First-principles data

With r²SCAN, we obtain for cubic Cd-Sn compound Cd3Sn (Pm-3m) a density of 8.09 g/cm³, an energy above competing phases of 95 meV/atom, a cohesive energy of 1.52 eV/atom and a states at Fermi level of 0.43 per eV per atom.

Calculations on the (0001) trigonal lithium cobalt nickel hydride LiCo3Ni4H2 surface (P-3m1) with r²SCAN yield a work function of 3.16 eV.

Calculations on tetragonal titanium technetium oxide TiTcO4 (I4_1md) with r²SCAN yield a net moment of 0.00 μB/atom.

Calculations on orthorhombic BaYO(BO3) (Amm2) with r²SCAN yield an energy of formation of -3.32 eV/atom.

With r2SCAN+U+rVV10, we obtain for orthorhombic Cu2CoSbO5 (Cmmm) a net moment of 0.00 μB/atom.

Calculations on monoclinic iron vanadium selenide Fe4VSe5 (P2_1/m) with r2SCAN+rVV10 yield a volume of 20.4 Å³/atom.

With r²SCAN, we obtain for tetragonal Mn-Cu-Ga compound Mn4Cu3Ga (P4/mmm) a bulk modulus of 107 GPa.

With r2SCAN+U, we obtain for orthorhombic bismuth iron oxide BiFe3O6 (Pna2_1) a largest atomic moment of 3.93 μB, a magnetisation of 0.00 T and a lead of parallel spins over the best other order of -190 meV per magnetic atom.

With r²SCAN, we obtain for orthorhombic Ca5CAs2 (P2_12_12_1) a density of 2.88 g/cm³, an energy above competing phases of 174 meV/atom and a cohesive energy of 3.73 eV/atom.

Calculations on BiCrBPTe6 (P-1) with r2SCAN+rVV10 yield an energy of formation of -0.19 eV/atom.

Calculations on rhombohedral BaLaNiRuO6 (R3) with r²SCAN yield a density of 7.07 g/cm³, an energy above competing phases of 27 meV/atom and a cohesive energy of 5.68 eV/atom.

With r2SCAN+rVV10, we obtain for monoclinic Zr2Te3F2 (C2/m) a density of 5.52 g/cm³, an energy above competing phases of 102 meV/atom and a cohesive energy of 5.07 eV/atom.

Calculations on hexagonal lanthanum nickel silicide LaNi6Si4 (P-6m2) with r²SCAN yield an energy of formation of -0.61 eV/atom.

Calculations on orthorhombic magnesium manganese molybdenum oxide MgMn2MoO6 (Ibca) with r2SCAN+U yield an energy of formation of -2.23 eV/atom.

With r²SCAN, we obtain for tetragonal ThMnSiN (P4/nmm) a net moment of 0.00 μB/atom.

Calculations on LiCo2Ga (I4/mmm) (double counting: fixed, bands: r2scan, kelvin: 600) with r2SCAN+DMFT at 600 K with a fixed double counting yield a magnetic ions' share of the states at the poorer edge of the gap by DMFT, taken as 0 if there is no gap or a wide band sets it of 0.00 %.